Computed values

LDA run on trigonal Ge3S2Se2Te2 [P3m1] finished: density of states within about 0.2 eV of the Fermi level = 0.448 states/eV per atom
r²SCAN+SOC run on tetragonal VAu [P4/mmm], fixed VPt cell finished: density of states within about 0.2 eV of the Fermi level = 1.146 states/eV per atom, mean Fermi velocity = 3.485 10⁵ m/s, Drude plasma energy (mean over directions) = 5.739 eV, Drude plasma energy (in the basal plane) = 6.030 eV, Drude plasma energy (along c) = 5.108 eV, resistivity times mean free path, ρλ (mean over directions) = 6.174 10⁻¹⁶ Ω m²
r2SCAN run on tetragonal Mn2As [P4/nmm], uniaxial [100] strain of +3% finished: density of states within about 0.2 eV of the Fermi level = 0.527 states/eV per atom, spin polarisation near the Fermi level = -13.60 %, largest spin moment on one atom = 4.036 μB; vs measured: unstrained Mn2As (Cu2Sb (C38) type, P4/nmm): ordered moment = 3.7 μB (for Mn, 298 K, A site, neutron diffraction)
HSE12 run on cubic Mn2FeGa [F-43m] finished: density of states within about 0.2 eV of the Fermi level = 0.288 states/eV per atom, spin polarisation near the Fermi level = -33.85 %, largest spin moment on one atom = 4.417 μB
GAM run on orthorhombic Ca2RhAgGa [Imm2], fixed Ca2RhCuGa cell finished: density of states within about 0.2 eV of the Fermi level = 0.550 states/eV per atom
r²SCAN+SOC run on tetragonal ordered Ti0.5Zr0.5Cu [P4mm] finished: density of states within about 0.2 eV of the Fermi level = 0.614 states/eV per atom, mean Fermi velocity = 4.108 10⁵ m/s
r2SCAN run on tetragonal HfTiNbCu [P4mm], fixed HfTiNbAu cell finished: density of states within about 0.2 eV of the Fermi level = 1.250 states/eV per atom, mean Fermi velocity = 3.206 10⁵ m/s, Drude plasma energy (mean over directions) = 4.840 eV, Drude plasma energy (in the basal plane) = 5.234 eV, Drude plasma energy (along c) = 3.936 eV, resistivity times mean free path, ρλ (mean over directions) = 7.936 10⁻¹⁶ Ω m²
LDA run on orthorhombic ordered Hf1.5Zr0.5CN [Cmmm] finished: density of states within about 0.2 eV of the Fermi level = 0.228 states/eV per atom
PBEsol run on tetragonal CaZn2Ag2 [I4/mmm] finished: density of states within about 0.2 eV of the Fermi level = 0.442 states/eV per atom, shear modulus (Hill average) = 18.65 GPa, Young's modulus (Hill average) = 51.24 GPa, elastic constant C11 = 73.74 GPa, elastic constant C12 = 57.08 GPa, elastic constant C13 = 65.74 GPa
HSE06 run on Ti2NbMg [P4/mmm], on the lattice of Ti2NbIn finished: density of states within about 0.2 eV of the Fermi level = 0.935 states/eV per atom, mean Fermi velocity = 3.313 10⁵ m/s
PBEsol run on cubic V3Fe [Pm-3n], (001) in-plane biaxial strain of -1.5% finished: density of states within about 0.2 eV of the Fermi level = 0.780 states/eV per atom, energy relative to the unstrained cell = 8.723 meV/atom, mean in-plane stress, positive in tension = -7.917 GPa
revTPSS run on tetragonal HfCdZn [P4/nmm], fixed HfAgZn cell finished: density of states within about 0.2 eV of the Fermi level = 0.549 states/eV per atom
WC run on hexagonal BaP [P-6m2], fixed CaP cell finished: density of states within about 0.2 eV of the Fermi level = 0.555 states/eV per atom, mean Fermi velocity = 2.508 10⁵ m/s
PBEsol run on rhombohedral CaPd2Sn [R-3m], uniaxial [1-100] strain of +1.5% finished: density of states within about 0.2 eV of the Fermi level = 0.488 states/eV per atom, mean Fermi velocity = 7.075 10⁵ m/s, energy relative to the unstrained cell = 1.388 meV/atom, uniaxial stress, positive in tension = 1.538 GPa
HSE06 run on tetragonal Sr2CuO4 [I4/mmm], under 4 GPa finished: density of states within about 0.2 eV of the Fermi level = 0.091 states/eV per atom
r2SCAN run on Mo2Co2PtNi [P4/mmm] finished: density of states within about 0.2 eV of the Fermi level = 0.839 states/eV per atom
LDA run on hexagonal LuTaAs2 [P6_3/mmc] finished: density of states within about 0.2 eV of the Fermi level = 0.080 states/eV per atom
PBEsol run on cubic ScHfMo4 [F-43m], under 5 GPa finished: density of states within about 0.2 eV of the Fermi level = 0.715 states/eV per atom
HSE06 run on A15 Mo3Ir, under 7.5 GPa finished: density of states within about 0.2 eV of the Fermi level = 0.797 states/eV per atom
mBEEF run on tetragonal LaAu2Ge2 [I4/mmm] finished: density of states within about 0.2 eV of the Fermi level = 0.275 states/eV per atom
PBEsol run on hexagonal MoPt5 [P-62m] finished: density of states within about 0.2 eV of the Fermi level = 1.184 states/eV per atom, shear modulus (Hill average) = 76.82 GPa, Young's modulus (Hill average) = 212.2 GPa, elastic constant C11 = 445.6 GPa, elastic constant C12 = 219.4 GPa, elastic constant C13 = 222.7 GPa
rSCAN run on CdRhNiSn [F-43m] finished: density of states within about 0.2 eV of the Fermi level = 0.624 states/eV per atom, mean Fermi velocity = 5.489 10⁵ m/s
HSE06 run on cubic Li3Tl [Fm-3m], biaxially strained by +1% in the (111) plane, cell otherwise fixed finished: density of states within about 0.2 eV of the Fermi level = 0.344 states/eV per atom, mean Fermi velocity = 9.712 10⁵ m/s, energy relative to the unstrained cell = 0.688 meV/atom, mean in-plane stress, positive in tension = 0.629 GPa
LDA run on hexagonal TiTe2 [P6_3mc] finished: density of states within about 0.2 eV of the Fermi level = 0.506 states/eV per atom
vdW-DF-cx run on ScNi5 [Cmmm] finished: density of states within about 0.2 eV of the Fermi level = 1.203 states/eV per atom, spin polarisation near the Fermi level = -43.94 %, largest spin moment on one atom = 0.242 μB
r2SCAN run on SrAg2Ge2 [I4/mmm], on the lattice of SrNi2Ge2 finished: density of states within about 0.2 eV of the Fermi level = 0.236 states/eV per atom, Drude plasma energy (mean over directions) = 5.745 eV, Drude plasma energy (in the basal plane) = 5.442 eV, Drude plasma energy (along c) = 6.307 eV, resistivity times mean free path, ρλ (mean over directions) = 14.76 10⁻¹⁶ Ω m², resistivity times mean free path, ρλ (in the basal plane) = 16.48 10⁻¹⁶ Ω m²
mTASK run on orthorhombic VZr2TiN4 [Cmmm], fixed HfZr2TiN4 cell (remark: doubtful) finished: density of states within about 0.2 eV of the Fermi level = 0.224 states/eV per atom, spin polarisation near the Fermi level = -71.55 %, largest spin moment on one atom = 2.473 μB
r2SCAN run on TaRuNiCu [Pmmm], -2.4% biaxial strain in the (001) plane, other dimensions held finished: density of states within about 0.2 eV of the Fermi level = 0.174 states/eV per atom, mean Fermi velocity = 4.385 10⁵ m/s, energy relative to the unstrained cell = 29.77 meV/atom, mean in-plane stress, positive in tension = -16.06 GPa
HSE06 run on cubic Rh3Ir [Pm-3m], uniaxial [001] strain of +3% finished: density of states within about 0.2 eV of the Fermi level = 0.901 states/eV per atom, mean Fermi velocity = 6.374 10⁵ m/s, energy relative to the unstrained cell = 14.91 meV/atom, uniaxial stress, positive in tension = 11.49 GPa
HSE06 run on orthorhombic MnPd2 [Immm] (remark: not the ground state) finished: density of states within about 0.2 eV of the Fermi level = 0.267 states/eV per atom, spin polarisation near the Fermi level = -20.50 %, largest spin moment on one atom = 4.476 μB; vs measured: MnPd2 (orthorhombic, Pnma): ordered moment = 4 μB (powder, for Mn, sample with 32 at% Mn, neutron diffraction)
r2SCAN run on tetragonal SrRuSi3 [I4mm], fixed SrRuGe3 cell finished: density of states within about 0.2 eV of the Fermi level = 0.555 states/eV per atom, Drude plasma energy (mean over directions) = 3.961 eV, Drude plasma energy (in the basal plane) = 4.084 eV, Drude plasma energy (along c) = 3.703 eV, resistivity times mean free path, ρλ (mean over directions) = 16.02 10⁻¹⁶ Ω m², resistivity times mean free path, ρλ (in the basal plane) = 15.17 10⁻¹⁶ Ω m²
PBEsol run on hexagonal Ti4CuGaC2 [P-6m2] finished: density of states within about 0.2 eV of the Fermi level = 0.698 states/eV per atom